A (100) slab of YFeB (yttrium iron boride) (P4/nmm, No. 129) (d<sub>slab</sub> = 3.5 Å) was studied in SevenNet-l3i5 (machine-learned potential), where its γ<sub>surf</sub> equals 1.55 J/m2. A neutral platinum monovacancy (4-fold site) in La<sub>2</sub>Pt<sub>3</sub>AgGe<sub>4</sub> (lanthanum platinum silver germanide) (P-4m2, No. 115) (30-atom simulation cell) was studied in r2SCAN+SOC, where its density of electronic states g(E) within roughly 0.4 eV on either side of the Fermi level equals 0.406 states/eV per atom.